formula & space group & experimental value & method & formation energy per atom [eV/atom] \\
\hline
tetragonal ThAu₂LaN₂ & P4mm & - & DFT-r2SCAN & -1.21 \\
monoclinic B₄N₄Te₃ & P2 & - & DFT-r2SCAN & -0.97 \\
rhombohedral Pb₃Li₁₃ & R3̄m & - & DFT-r2SCAN & -0.30 \\
rhombohedral silver antimony telluride & - & AgSbTe2 (Fm-3m): formation enthalpy = -44.5 kJ/mol (298 K, EMF) & HSE06+D3 & -0.12 \\
orthorhombic cesium germanium iodide & Amm2 & - & r2SCAN+rVV10 & -0.93 \\
cubic AgRb₂SbCl₆ & - & - & DFT-HSE06 & -1.34 \\
rhombohedral NiMgO₃ & R3̄ & - & DFT-r2SCAN & -1.74 \\
Tl2CuTaSe4 & Fddd & - & DFT-PBE & -0.55 \\
orthorhombic BiTl₂AuBa & Cmcm & - & DFT-r2SCAN & -0.46 \\
tetragonal Zn₂HfO₉P₂ & I4cm & - & DFT-r2SCAN & -2.46 \\
Ce2Rh3Ga & R-3m & - & DFT-r2SCAN & -0.88 \\
triclinic Ga₂Te₁₁N₂H₄ & P1 & - & r2SCAN+rVV10 & -0.22 \\
orthorhombic PdRa₂H₄ & Cmc2₁ & - & DFT-r2SCAN & -0.45 \\
trigonal In₉Mo₂S₄ & P3̄m1 & - & r2SCAN+rVV10 & -0.38 \\
rhombohedral NbCsS₂ & R3m & - & DFT-r2SCAN & -1.28 \\
ErNb4C5 & C2/m & - & DFT-r2SCAN & -0.63 \\